When the gas-phase reaction Ta(CH3O)Br4 + CH3OH → Ta(CH3O)2Br3 + HBr is calculated with CCSD(T)//ωB97X-D3(BJ) (remark: the same calculation in ωB97M-V missed its lab check on transition metals' reaction enthalpies), the molar reaction enthalpy Δ_rH at T = 298 K is -34.5 kJ mol⁻¹. When the gas-phase protolysis SiHI2N(CH3)2 + HI → SiI3N(CH3)2 + H2 is calculated with CCSD(T)//ωB97X-D3(BJ), the molar reaction enthalpy Δ_rH at T = 298 K is -64.0 kJ mol⁻¹. When the metathesis reaction MoI4 + SiH(CH3)3 → MoHI3 + SiI(CH3)3 in the gas phase is calculated with r2SCAN-D4//ωB97X-D3(BJ) (remark: not checked against measurements), the molar reaction enthalpy Δ_rH at T = 298 K is 34.2 kJ mol⁻¹. When the gas-phase reaction MoI4 + HCOOH → Mo(HCOO)I3 + HI is calculated with r2SCAN-D4//ωB97X-D3(BJ) (remark: the same calculation in ωB97M-V missed its lab check on transition metals' reaction enthalpies), the molar reaction enthalpy Δ_rH at T = 298 K is 28.8 kJ mol⁻¹.